First-principles data

ScCuP2 in P4/nmm by r2SCAN → resistivity times mean free path along worst axis 163 ×10⁻¹⁶ Ω m²
V₄CoAuC₂ in P-6m2 by r2SCAN → resistivity times mean free path along worst axis 21.0 ×10⁻¹⁶ Ω m²
Pd₂Au₆Al in C2/m by r2SCAN → resistivity times mean free path along worst axis 12.1 ×10⁻¹⁶ Ω m²
ordered Ba₀.₇₅Ca₀.₂₅Pt₂ in R3m by r2SCAN → resistivity times mean free path along worst axis 18.8 ×10⁻¹⁶ Ω m²
WMoSi4 in C2/m by r2SCAN → resistivity times mean free path along worst axis 58.7 ×10⁻¹⁶ Ω m²
Ti8V2Ir in C2/m by r2SCAN → resistivity times mean free path along worst axis 26.0 ×10⁻¹⁶ Ω m²
Y₂Ir₂Ge in C2/c by r2SCAN → resistivity times mean free path along worst axis 27.1 ×10⁻¹⁶ Ω m²
CeNiSn₃ in Cmmm by r2SCAN → resistivity times mean free path along worst axis 94.6 ×10⁻¹⁶ Ω m²
YCd₃ in Cmcm by r2SCAN → resistivity times mean free path along worst axis 20.0 ×10⁻¹⁶ Ω m²
Ta₂CrCo₃ in R-3m by r2SCAN → resistivity times mean free path along worst axis 17.5 ×10⁻¹⁶ Ω m², spin polarisation of current 26 %
ScZnGa2 in Cmcm by r2SCAN → resistivity times mean free path along worst axis 16.7 ×10⁻¹⁶ Ω m²
Ti3Nb in Pmmn by r2SCAN → resistivity times mean free path along worst axis 11.1 ×10⁻¹⁶ Ω m²
L10 FeAu by r2SCAN → resistivity times mean free path along worst axis 10.4 ×10⁻¹⁶ Ω m², spin polarisation of current 55 %
FeCo in Imma by r2SCAN → resistivity times mean free path along worst axis 8.99 ×10⁻¹⁶ Ω m², spin polarisation of current 64 %
La₂PdAl₇ in P-4m2 by r2SCAN → resistivity times mean free path along worst axis 51.1 ×10⁻¹⁶ Ω m²
GdAuAl4Ge2 in R-3m by r2SCAN → resistivity times mean free path along worst axis 110 ×10⁻¹⁶ Ω m², spin polarisation of current 19 %
Ba₃Ag₃In₂ in Cmcm by r2SCAN → resistivity times mean free path along worst axis 37.8 ×10⁻¹⁶ Ω m²
Rh6Ga5 in Immm by r2SCAN → resistivity times mean free path along worst axis 14.1 ×10⁻¹⁶ Ω m²
Ag₂Mn₂InS₆ in C2/m by r2SCAN → resistivity times mean free path along worst axis 78.9 ×10⁻¹⁶ Ω m², spin polarisation of current 100 %
Ru₂Si in C2/m by r2SCAN → resistivity times mean free path along worst axis 37.0 ×10⁻¹⁶ Ω m²
Ca₂Co₂Ir₃B₄ in Fmmm by r2SCAN → resistivity times mean free path along worst axis 19.0 ×10⁻¹⁶ Ω m²
Ta₃W₄ in I4/mmm by r2SCAN → resistivity times mean free path along worst axis 12.1 ×10⁻¹⁶ Ω m²
V₄CrNi in P4/mmm by r2SCAN → resistivity times mean free path along worst axis 13.7 ×10⁻¹⁶ Ω m²
PdAu4Zn5 in P4/mmm by r2SCAN → resistivity times mean free path along worst axis 10.8 ×10⁻¹⁶ Ω m²
telluropalladinite (Pd₉Te₄) by r2SCAN → resistivity times mean free path along worst axis 57.0 ×10⁻¹⁶ Ω m²
Zr₂SbSe₂ in R-3m by r²SCAN+rVV10 → resistivity times mean free path along worst axis 192 ×10⁻¹⁶ Ω m²
Sr2Ru12P7 in P-6 by r2SCAN → resistivity times mean free path along worst axis 89.4 ×10⁻¹⁶ Ω m²
Li₄CuPu₃S₈ in R-3m by r2SCAN → resistivity times mean free path along worst axis 111 ×10⁻¹⁶ Ω m², spin polarisation of current 100 %
MgNiAl3 in Pnma by r2SCAN → resistivity times mean free path along worst axis 28.7 ×10⁻¹⁶ Ω m²
Mg₂CoGa₃ in Cmcm by r2SCAN → resistivity times mean free path along worst axis 31.2 ×10⁻¹⁶ Ω m²
Ca₂Zn₂Ga₃ in C2/m by r2SCAN → resistivity times mean free path along worst axis 19.8 ×10⁻¹⁶ Ω m²
Ba₃Ni₂Al₂ in Pbcm by r2SCAN → resistivity times mean free path along worst axis 49.5 ×10⁻¹⁶ Ω m²